Computed values

At the r2SCAN+rVV10 with independent particles and HSE06's gap level, K12Pr10Se3S20 (P2) (gap: HSE06, wavelength: 589, thickness: 500) shows a spread of the onset of absorption between polarisations of 0.83 eV, an absorption coefficient at 589 nm of 1.59 per μm, a limiting solar efficiency of a film 500 nm thick of 17.4 % and an electronic permittivity by independent particles of 4.88.